Calculated properties

When a defect pair of a Zr atom occupying a Si lattice site and an Al atom occupying a Si lattice site in α-quartz SiO2 (No. 154) (net magnetization 1 μB (q = 0), 0 μB (q = -1)) is calculated with HSE06 hybrid DFT (remark: the pair isn't bound at some charges), the transition level ε(0/-1) measured from the VBM is 1.62 eV and the transition level ε(0/-1) measured down from the CBM is 6.20 eV.
When the reaction Al(CH3CH(CH2)CH3)2(iPr-amd)* → Al(CH3CH(CH2)CH3)2* + iPr-amd* on Al/Cu-terminated θ-CuAl2(101) (iPr-amd: N,N'-diisopropylacetamidinate) is calculated with r²SCAN+rVV10//rev-vdW-DF2 (remark: this method puts whole depositions too far uphill), the reaction energy with each species adsorbed separately is -0.28 eV.
When a defect pair of an O vacancy and a Zn atom occupying an Al lattice site in α-Al2O3 (charge +2, spin 1/2, about C1 symmetry, nucleus: O with 3 Al at 1.84 to 2.03 Å and 1 Zn at 2.01 Å, 2.55 Å from the atom with the most spin) is calculated with PBEsol on HSE06 geometries (remark: the sign means little, as η is near 1), the ¹⁷O quadrupolar coupling constant CQ is -3.96 MHz.
We ran PBEsol + non-self-consistent spin-orbit coupling on rescaled r²SCAN geometries on a free-standing 0.68 nm thick (112) film of NbAs (I41md) (6 atomic layers, unlike faces with the top one Nb-terminated, with 3.2 O atoms/nm² adsorbed in an ordered layer on the top face, 300 K, current along [11-1]) (remark: not checked against measurements; functionals differ widely on its moments) and found that its width-normalised Sharvin conductance GSh/W is 2.34 G₀/nm, its ballistic conductance normalised to cross-sectional area is 0.269 ×10¹⁵ S/m², its bulk-normalized ballistic conductance per area is 9.39 and its conductivity normalised by its bulk value at the same constant τ is 5.95.
When a free-standing (112) nanofilm (thickness 0.61 nm) of Pt2Si (No. 139) (number of atomic layers N = 3) is calculated with PBEsol on rescaled r²SCAN geometries (remark: not checked against measurements), the energy per atom relative to the bulk crystal at 0 K is 0.512 eV/atom and the excess energy per unit nominal surface area at 0 K is 1.63 J/m².
When gaseous TaCl4(OtBu) (name: (tert-butoxo)tetrachlorotantalum) is calculated with G0W0@ωB97X-D3(BJ)//ωB97X-D3(BJ) (remark: not checked against measurements), the IE of occupied level 1, numbered from the top with degenerate levels merged is 10.7 eV, the IE of occupied level 2, numbered from the top with degenerate levels merged is 11.0 eV, the IE of occupied level 3, numbered from the top with degenerate levels merged is 11.3 eV, the IE of occupied level 4, numbered from the top with degenerate levels merged is 11.3 eV, the IE of occupied level 5, numbered from the top with degenerate levels merged is 11.7 eV and the IE of occupied level 6, numbered from the top with degenerate levels merged is 12.5 eV.
When a 6-layer stack of MoS2 in AbA BcB CaC BcB CaC AbA stacking (sites lettered from the bottom, anions in capitals) is calculated with rev-vdW-DF2 (remark: not checked against measurements), the cell parameter a (kept at the isolated-layer value) is 3.163 angstrom, the potential step ΔV (upper minus lower vacuum) is -189.9 mV and the 2D electric polarization along the upward surface normal is -1.681 pC/m.
When an In atom (neighbours O at 2.13, 2.16, 2.19, 2.25 and 2.27 Å; H at 1.92 Å; nearest metal Zn at 3.20 Å; 1.92 Å from the defect) at an O vacancy holding two H (charge +2; as one H on metal and a hydroxyl; the missing O was bonded to 3 In and 1 Zn; nearest metals In at 2.1 Å, In at 2.1 Å, Zn at 2.5 Å, In at 2.6 Å and Zn at 3.2 Å) in amorphous In-Ga-Zn oxide (In:Ga:Zn = 2:1:3) is calculated with LAK on r²SCAN geometries (remark: such values missed their lab check, which had only other elements; a learned potential made the glass), the nuclear quadrupole interaction constant C_Q(¹¹⁵In) is 200 MHz and the ηQ is 0.20.
We ran r²SCAN on HSE06 geometries on a defect pair of a C atom occupying a B lattice site and a C atom occupying a B lattice site in c-BN (charge -1, spin 1/2, about C1 symmetry, nucleus: C with 2 N at 1.43 to 1.44 Å and 1 C at 1.45 Å, part of the defect and with the most spin) (remark: this charge is never the stable one; in a test radical the isotropic part was over 25% off the all-electron value) and found that its ¹³C isotropic hyperfine parameter a_iso is 657 MHz and its anisotropic ¹³C HFC A_aniso (A∥ = A_iso + 2A_aniso) is 54.7 MHz.
We ran GGA-PBEsol on BaTiO3 in the perovskite structure with 1 Nb and 1 N substituting for Ti and O, respectively, per 8 f.u. (lowest-energy configuration found, zero stress, space group Cm, pseudocubic axes with a ≤ b ≤ c) (remark: not checked against measurements; the cell is polar, so this may be a frozen ferroelectric's response; includes local shifts around the defects) and found that its ionic polarization P_ion (nominal charges) is 24.5 μC/cm2.
When the reaction Si3H8* + F* → SiH3SiH2SiH2* + HF* on Si/Ti-terminated C54-TiSi2(131) (axes a < b < c) is calculated with harmonic transition-state theory on optB88-vdW//rev-vdW-DF2 (remark: the same calculation in rev-vdW-DF2 missed its lab check on barriers; a bond is so stretched that an adsorbate may be little more than its pieces; only an estimate, as no saddle converged; further bonds break past the saddle), the log10 kb (s⁻¹ per site, unit coverages) at 300 °C is 3.1.
We ran transition-state theory with Eckart tunneling on ωB97M-V//ωB97X-D3(BJ) on the gas-phase oxidative addition Ir(Me-amd)(CO) + CH3CH2I → Ir(Me-amd)(C2H5)I(CO) (Me-amd: N,N'-dimethylacetamidinate) (remark: this method missed its lab check on rates; overstated, as the saddle lies below the reactants; may be far slower at low pressure; backside and radical paths weren't searched) and found that its log10(k∞/k_coll) at 100 °C is -0.3, its log10(k∞/k_coll) at 200 °C is -1.4, its log10(k∞/k_coll) at 300 °C is -2.3 and its log10(k∞/k_coll) at 400 °C is -2.9.
When m-Hf0.5Zr0.5O2 (space group P21/c) with substitutional Al at 3.12% and Gd at 3.12% of cation sites plus charge-compensating vacancies at 1.56% of O sites (stress-free, Hf15Zr15AlGdO63 SQS supercell, one configuration) is calculated with GGA-PBEsol (remark: not checked against measurements), the relative energy with respect to the ferroelectric Pca2_1 phase is -52.0 meV per formula unit.
We ran ωB97M-V//ωB97X-D3(BJ) on the gas-phase dissociative ionization e⁻ + Hf(MeCp)(NMe2)3 → Hf(MeCp)(NMe2)2 + NMe2⁺ (rearranged) + 2 e⁻ (remark: not checked against measurements) and found that its thermochemical threshold Eth(0 K) is 9.68 eV.
When a N interstitial in Ni3Al (No. 221) (NH3/H2 atmosphere at 1 bar per gas, in the absence of compound formation) is calculated with r²SCAN+rVV10 on rescaled r²SCAN geometries (remark: not checked against measurements; run without spin, though r2SCAN would give the crystal moments; beyond the dilute limit, so only a formal value), the common logarithm of the equilibrium N-to-host atom ratio in solid solution at 400 °C is -1.8 and the common logarithm of the equilibrium N-to-host atom ratio in solid solution at 800 °C is -0.8.
We ran RPBE//r²SCAN+rVV10 on the reaction SiH3* → SiH2* + H* (decomposition of an adsorbed fragment; the group's H moves to a surface Si atom that is two bonds from its site) at the two atoms of one dimer (Si-SiH3 and Si-H) on otherwise clean Si(001)-2×1, strained by +3.0% in its plane (2.51 nm² cell) (remark: not checked against measurements; a bare dimer is flat rather than buckled in some state; on this stretched face a flat dimer may be lower) and found that its ΔE to the best-site product found is -0.54 eV.
When aqueous germanium–germanium bond oxidation in the GeH2(GeH3)–GeH3 cluster model of Ge with HO2⁻ as the oxidant (etchant 1 mol dm⁻³, 1 additional explicit solvent water, single-step oxidation) is calculated with r²SCAN-D4/SMD//B3LYP-D4 (remark: this method missed its lab check; the change with temperature is unreliable; with so few waters the barrier may be far off; ωB97M-V's barriers for Ge and SiGe are far above those from measured etch rates), the log10 of the Eyring rate constant per bond (s⁻¹) at 80 °C and 1 M etchant is 1.1.
We ran r²SCAN on HSE06 geometries on Ga on Zr's site next to a vacancy of O in monoclinic ZrO2 (P21/c) (charge +2, spin 1/2, on the O site with 3 Zr at a mean 2.09 Å, about C1 symmetry, nucleus: Zr with 7 O at 2.04 to 2.28 Å, 4.7 Å from the atom with the most spin) and found that its ⁹¹Zr quadrupole coupling constant CQ is -29.5 MHz and its integrated spin magnetization in the atom's Voronoi volume is 0.003 electrons.
When the reaction N-H* + N-Ti(OiPr)3* → (N)2Ti(OiPr)2* + iPrOH (later ligand exchange; following N-H* + Ti(OiPr)4 → N-Ti(OiPr)3* + iPrOH; the grafted Ti is bonded to one NH of the surface) on β-Si3N4(0001) slab with 6.0 NH2 and 6.0 NH surface sites per nm² (slab area 1.50 nm² per cell) is calculated with RPBE//r²SCAN+rVV10 (remark: not checked against measurements; may be largely strain), the E(separated products) − E(initial state) is 0.91 eV, the ΔE to the adsorbed products (before desorption) is 1.08 eV and the energy cost of releasing the product molecule from the surface into the gas phase is -0.17 eV.
When a defect pair of a Si atom occupying a Ge lattice site and a F atom occupying an O lattice site in alpha-quartz GeO2 (charge 0, spin 1/2, about C1 symmetry, nucleus: O with 2 Ge at 1.74 to 1.77 Å, 1.77 Å from the atom with the most spin) is calculated with HSE06 hybrid DFT (remark: this charge is never the stable one), the isotropic ¹⁷O HFCC is -84.2 MHz, the ¹⁷O dipolar hyperfine coupling T (A∥ = a_iso + 2T) is -19.3 MHz, the ¹⁷O quadrupolar coupling constant CQ is -6.83 MHz, the quadrupolar asymmetry parameter ηQ is 0.69, the integrated spin magnetization in the atom's Voronoi volume is 0.116 electrons and the integrated s spin density inside the atomic PAW sphere is 0.010 electrons.
When polar orthorhombic (Pca21) ZrO2 with Al on 6.25% of the cation sites and H on 3.12% of the anion sites (stress-free, one quasi-random Zr30Al2O62H2 cell) is calculated with r²SCAN+rVV10, the mean static k value at fixed strain is 25.1, the static k value along the long a-axis at fixed strain is 20.6, the strain-clamped static dielectric constant εbb is 26.7 and the static dielectric constant parallel to the polarization axis c at constant strain is 28.0.
When Si on Ga's site with added H near the interface of amorphous SiO2 on β-Ga2O3(-201) (2.5 Å into the β-Ga2O3 from interface 1) is calculated with HSE06 hybrid DFT (remark: one site in one model; its depth differs with its charge; not checked against measurements), the passivation reaction energy (negative if exothermic) exchanging atoms with H2 molecules (Fermi level at mid-gap of β-Ga2O3) is -1.28 eV.
When the gas-phase dissociation Ti(tBu)(OMe)3⁻ → Ti(tBu)(OMe)2 + OCH3⁻ is calculated with ωB97M-V//ωB97X-D3(BJ) (remark: not checked against measurements), the dissociation energy at 0 K is 3.32 eV.
When the reaction Ru(CH2CHCHCH2)(PhEt)* → Ru(PhEt)* + CH2CHCHCH2* on Ru(0001) precovered with 1.3 PhEt per nm² (1.59 nm² cell, PhEt: ethylbenzene) is calculated with r²SCAN+rVV10//rev-vdW-DF2 (remark: the same calculation in rev-vdW-DF2 missed its lab check on clean surfaces' barriers; an adsorbate's ring lies on the surface, and has nearly left its metal; the barrier may be far too high, as the path may not begin at the reactant's lowest pose; DFT didn't follow the whole path), the activation barrier relative to the adsorbed reactant is 0.49 eV.
We ran r²SCAN + one-dimensional multiphonon theory with HSE06 coupling on a defect pair of a C vacancy and a vanadium atom occupying a Si lattice site in 4H-SiC (hexagonal-site C plus hexagonal-site Si, spin moment 1 μB at q = 0, 0 μB at q = -1) (remark: the spin is unsure; from an extrapolated curve; other routes probably dominate; such values missed their lab check badly, and real capture can be far faster) and found that its hole capture cross section by direct multiphonon emission at 300 K for the defect in charge state -1 is 3.3e-17 cm².
When the reaction Si-O + H2 → Si-H + H-O of one molecule with one Si-O bond in Si4O5N2 with an amorphous structure (cleavage of one 1.69 Å bond selected for a low-lying TS, attacked Si coordinated to 3 N and 1 O, departing O to 2 Si, bond angle 94° at that O) is calculated with r²SCAN+rVV10 (remark: not checked against measurements; a learned potential made the glass), the relative energy ΔE of the reactant complex (free gas + empty glass = 0) is -0.07 eV.
When interfacial Mg at coincident Cu(111)/w-AlN(0001) (Al-terminated) (ground-state solute site, one solute per 0.72 nm² of interface, lattice-matched at 13:9 surface cells with a 13.9° twist, AlN strained by -2.2% and -2.2%) is calculated with r2SCAN meta-GGA (remark: an idealized interface, with no sites tried inside the AlN), the nearest Cu neighbor distance of the Mg solute is 2.58 angstrom, the atoms-in-molecules (AIM) charge of the Mg solute atom is 1.59 e, the Hirshfeld spin moment of the Mg solute is 0.00 Bohr magnetons and the Voronoi volume VV of solute Mg is 12.5 Å³.
When iPr-amd ligand loss from adsorbed Al(iPr-amd)(C2H5)2, giving Al(C2H5)2* + iPr-amd* on Al-terminated NiAl(100) (iPr-amd: N,N'-diisopropylacetamidinate) is calculated with r²SCAN+rVV10//rev-vdW-DF2 (remark: the same calculation in rev-vdW-DF2 missed its lab check), the saddle-point energy with respect to the gaseous reactant is -1.88 eV.
When SiH2I2(ads) → SiHI2(ads) + H(ads) on Si-terminated TaSi2(10-12), N(CH3)2-precovered at 3.9 nm⁻² (cell cross-section 1.53 nm^2) is calculated with RPBE//rev-vdW-DF2 (remark: not checked against measurements; an adsorbed state may be short-lived; it may split as it lands; the surface itself rearranges; the layer rearranges into a higher form than its reference, and a lower one may exist), the reaction energy with each species adsorbed separately is 1.22 eV.
When a defect pair of a W atom occupying a Hf lattice site and a Sr atom occupying a Hf lattice site in HfZrO4 (No. 7) (polar orthorhombic phase, Hf and Zr in alternate (001) planes, charge +1, spin 1/2, about C1 symmetry, nucleus: Hf with 7 O at 2.03 to 2.27 Å, 2.08 Å from the atom with the most spin) is calculated with PBEsol on HSE06 geometries (remark: this charge is never the stable one), the integrated spin magnetization in the atom's Voronoi volume is -0.009 electrons.
We ran r2SCAN meta-GGA on an O atom (bonded to 2 In and 1 Ga; 3.65 Å from the defect) at an O vacancy (charge 0; the missing O was bonded to 2 In and 1 Ga; nearest metals In at 1.9 Å, In at 2.1 Å, Ga at 2.2 Å, In at 3.6 Å and In at 3.6 Å) in amorphous In-Ga oxide (In:Ga = 2:1) (remark: such values missed their lab check; a learned potential made the glass; it may ionize in a larger cell) and found that its ¹⁷O quadrupole coupling constant (C_Q) is 4.42 MHz and its ηQ is 0.79.
We ran GGA-PBEsol on the step running along the [3-31] direction on the (110) facet of WSi2 (C11b structure, unreconstructed, monolayer step, from the vicinal (5 4 -3) surface with 10.2 Å terraces) (remark: rough, as it depends on the slab's thickness; such dipoles came out smaller than the few measured ones) and found that its electric dipole moment of one repeat length of step (positive for work function change ΔΦ < 0) is 0.021 D.